LDA run on CuAu-ordered InGaP2 (P-4m2) (remark: doubtful: it includes the strain energy of another functional's geometry) finished: mixing energy relative to InP and GaP in the F-43m structure = 25.19 meV atom⁻¹